| Crystal | Symmetry | System | Functional | Remark | Result |
|---|---|---|---|---|---|
| tetragonal BiGaGeS4 | I-4m2 | at 0.5 GPa | DFT-PBE | doubtful | density of states within about 0.2 eV of the Fermi energy 0.099 states/eV per atom |
| rhombohedral BrIn2N | R3m | - | PBE+D3(BJ) | - | electron effective mass m* 0.10 m₀ |
| monoclinic ordered PtGe0.25Si0.75 | P21/m | - | DFT-PBE | - | E_form -0.60 eV atom⁻¹ |
| orthorhombic ordered Ge0.5Si0.5O2 | Cmmm | +0.8% uniaxial strain along [100] | DFT-PBEsol | without LO-TO splitting | maximum zone-center phonon frequency (no LO-TO splitting) 864 cm⁻¹ |